First-principles data

At the DFT (r2SCAN) level, a Ge dangling bond (backed by two Ge and one Si) with N in place of the Ge near the interface of SiO2 on relaxed Si0.25Ge0.75(001) (0.5 Å into the Si0.25Ge0.75 from interface 2) (remark: one site in one model; not checked against measurements) shows a passivation reaction energy (negative if exothermic) exchanging atoms with N2 molecules and Ge (Fermi level at mid-gap of Si0.25Ge0.75) of -0.05 eV.